Ir2KP2 (I4/mmm) by r2SCAN meta-GGA → net magnetic moment μ 0.0 Bohr magnetons per atom
Ag2AuPS4 (C2) by r²SCAN+rVV10 → formation energy from the elements -0.2 eV per atom
Zn7Mg3Te10 (P-4m2) by r2SCAN meta-GGA → formation energy from the elements -0.7 eV per atom
ZrBiLu2O4 (P4/mmm) by r2SCAN meta-GGA → density ρ 9.41 g/cm3, E_compound − E_competing phases 45 meV atom⁻¹, cohesive energy per atom 6.65 eV per atom, DOS at the Fermi level 0.06 per eV per atom